We ran r²SCAN on NbWTi2O8 [No. 8] and found that its ΔH_f is -2.8 eV/atom.
When galena (PbS) is calculated with r²SCAN, the ΔH_f is -0.7 eV/atom. When PbS (Fm-3m) is measured, the formation enthalpy is -100.4 kJ/mol (298 K).
When Mn2FeNi5 [No. 47] is calculated with GGA-PBEsol, the ΔH_f is 0.0 eV/atom.
When Mg3Ti2O7 [No. 36] is calculated with GGA-PBEsol, the ΔH_f is -3.0 eV/atom.